Within r2SCAN, tetragonal RhW in P4/mmm is found to have a shear modulus of 168 GPa and a Young modulus of 429 GPa.
Within r²SCAN+rVV10, tetragonal CoCuSb₂Zn₂ in I4̄2d is found to have a D_calc of 7.99 g/cm3, an energy relative to competing phases of 98 meV per atom, a cohesive energy of 3.05 eV atom⁻¹ and a density of states at the Fermi level of 0.44 per eV per atom.
a cubic GaRu₂V(331) slab in Fm3̄m was studied in r²SCAN+rVV10, where its work function equals 4.44 eV.
cubic GeTc₂W in Fm3̄m was studied in r2SCAN, where its cell volume per atom equals 14.5 Å³/atom.